First-principles data

gaseous Hf(NiPr2)(OMe)3⁻, doublet, anion of: (diisopropylamido)trimethoxohafnium; ωB97X-D3(BJ) (remark: the ion is at best metastable); Hf–N separation: 2.113 Å; shortest center-to-ligand Hf-O distance: 1.985 Å; max. central atom-ligand distance d(Hf-O): 2.000 Å; minimum N-Hf-O angle: 96 deg; widest N–Hf–O angle: 117 deg; narrowest O–Hf–O angle: 93 deg
second intermediate in the aqueous cleavage of the Hf-N bond of HfF3-NHHf(OH)3 (a cluster model of the oxidised surface of a nitride of Hf) by H2O2 (keeping its O-O bond), 3 further explicit waters, etchant at 1 mol/L, a path on which the metal first binds the new group; at this point: with the bond whole and a new group other than water on the metal; B3LYP-D4/C-PCM; distance between the central Hf and the leaving N: 2.289 Å
intermediate, Hf-N cleavage in HfF$_3$-NH$_2$ by HCl (aq), oxidized Hf-nitride surface cluster model, 3 further explicit waters, etchant at 1 mol/L, its parts already together, a path on which the metal first binds the new group; at this point: with the bond whole and a new group other than water on the metal; B3LYP-D4/C-PCM; distance between the central Hf and the leaving N: 2.344 Å
first intermediate in the aqueous cleavage of the Hf-N bond of HfF3-NH2 (a cluster model of the oxidised surface of a nitride of Hf) by H2O2 (keeping its O-O bond), 3 further explicit waters, etchant at 1 mol/L, a path on which the metal first binds the new group; at this point: with the bond whole and a new group other than water on the metal; B3LYP-D4/C-PCM; distance between the central Hf and the leaving N: 2.388 Å
first transition state in the aqueous cleavage of the Hf-N bond of HfF3-NHHf(OH)3 (a cluster model of the oxidised surface of a nitride of Hf) by F⁻, 3 further explicit waters, etchant at 1 mol/L, a path on which the metal first binds the new group; at this point: Hf-F forms; B3LYP-D4/C-PCM; distance between the central Hf and the leaving N: 2.245 Å; magnitude of the unstable-mode frequency: 106 cm^-1; d(Hf–F) of the forming bond: 3.217 Å; angle θ between the incipient bond and the bond to the leaving group (LG): 87 deg
protonolysis reaction HfCl$_4$ + (CH$_3$)$_3$CNH$_2$ → Hf((CH$_3$)$_3$CNH)Cl$_3$ + HCl in the gas phase; ωB97X-D3(BJ); Hf–N internuclear separation for the new bond in the first-listed product: 1.99 Å; Mayer bond order of the new Hf-N bond in the first product: 1.21; q_Hf (Hirshfeld, product 1): 0.66 e; H-Cl bond length in the second product (bond formed by the reaction): 1.28 Å; Mayer bond order of the new H-Cl bond in the second product: 0.99